ordered In0.4Ga0.4Al0.2N [Cm, no. 8], point defect C_N (next to 2 Ga and 2 In), 1-in-25 replacement
functional: DFT-HSE06
a: 10.95 Å
b-axis length: 3.272 Å
c-axis lattice parameter: 8.129 Å
⟨dNN⟩ (dopant site, 4-fold coordination): 2.074 Å
ΔV/V (per-atom volumes): 0.424 %

B2BaFe2O7 [R32, no. 155], point defect Ru_Fe, 1-in-6 replacement
functional: DFT-PBEsol
remark: not the ground state
a: 5.125 Å
c-axis lattice parameter: 25.48 Å
⟨dNN⟩ (dopant site, 4-fold coordination): 1.923 Å
ΔV/V (per-atom volumes): -1.107 %

ordered InP0.75As0.25 [P3m1, no. 156], point defect Si_As (site 1 of 2), 1-in-6 replacement
functional: DFT-r2SCAN
a: 4.194 Å
c-axis lattice parameter: 27.71 Å
⟨dNN⟩ (dopant site, 4-fold coordination): 2.568 Å
ΔV/V (per-atom volumes): -0.134 %

BaSnTi2O6 [P4mm], F substituting for O (site 4 of 4), 1 in 24
functional: DFT-PBEsol
a: 3.939 Å
c-axis lattice parameter: 7.912 Å
average distance from the dopant atom to the nearest neighboring atom: 2.044 Å
ΔV/V (per-atom volumes): -3.560 %

α-CuInSe2, point defect Pt_Cu, 1-in-8 replacement
functional: DFT-r2SCAN
a: 5.796 Å
c-axis lattice parameter: 11.79 Å
⟨dNN⟩ (dopant site, 4-fold coordination): 2.480 Å
ΔV/V (per-atom volumes): 0.618 %

Cr2Fe5 [I4/mmm, no. 139]
functional: DFT-r2SCAN
a: 2.850 Å
c-axis lattice parameter: 19.87 Å
crystal density: 7.888 g/cm^3
mean nearest-neighbour (NN) spacing: 2.450 Å
shortest interatomic contact: 2.408 Å

cubic Laves phase Co2Nb, point defect Bi_Co, 1-in-16 replacement
functional: DFT-r2SCAN
a: 6.783 Å
⟨dNN⟩ (dopant site, 6-fold coordination): 2.528 Å
ΔV/V (per-atom volumes): 4.963 %

GaMgNi2 [P4/mmm, no. 123]
functional: DFT-r2SCAN
a: 2.928 Å
c-axis lattice parameter: 5.986 Å
crystal density: 6.839 g/cm^3
mean nearest-neighbour (NN) spacing: 2.509 Å
shortest interatomic contact: 2.460 Å

ordered WSe1.5Te0.5 [P3m1, no. 156]
functional: r2SCAN+rVV10
a: 3.362 Å
c-axis lattice parameter: 26.87 Å

AuCu3 [I4/mmm, no. 139], point defect Cd_Cu (site 1 of 2), 1-in-24 replacement
functional: DFT-r2SCAN
a: 3.775 Å
c-axis lattice parameter: 7.468 Å
⟨dNN⟩ (dopant site, 12-fold coordination): 2.726 Å
ΔV/V (per-atom volumes): 2.027 %

RuSiZr [Cc, no. 9]
functional: DFT-r2SCAN
a: 9.970 Å
b-axis length: 11.53 Å
c-axis lattice parameter: 6.689 Å

AuLaS2 [C2/m, no. 12], point defect Sr_La, 1-in-9 replacement
functional: DFT-r2SCAN
a: 7.559 Å
b-axis length: 4.614 Å
c-axis lattice parameter: 7.063 Å
⟨dNN⟩ (dopant site, 6-fold coordination): 3.003 Å
ΔV/V (per-atom volumes): -0.164 %

MgNi4P2 [R-3m]
functional: DFT-r2SCAN
a: 3.766 Å
c-axis lattice parameter: 21.41 Å
crystal density: 6.083 g/cm^3
mean nearest-neighbour (NN) spacing: 2.290 Å
shortest interatomic contact: 2.183 Å

S10Sn4Ti [P-3m1, no. 164]
functional: r2SCAN+D3(BJ)
a: 3.617 Å
c-axis lattice parameter: 29.50 Å

Se2Te4Zr3 [P-3m1, no. 164], point defect Cl_Se, 1-in-8 replacement
functional: r2SCAN+D3(BJ)
a: 3.899 Å
c-axis lattice parameter: 19.75 Å
⟨dNN⟩ (dopant site, 3-fold coordination): 2.747 Å
ΔV/V (per-atom volumes): -0.279 %

ordered Ga0.5Al0.5Sb [Pca2_1, no. 29]
functional: DFT-r2SCAN
a: 7.538 Å
b-axis length: 7.539 Å
c-axis lattice parameter: 7.532 Å